[PET-OMAD-S+D3(BJ) (machine-learned potential)] MgHfN2 (space group No. 166): volume = 10.8 Å³/atom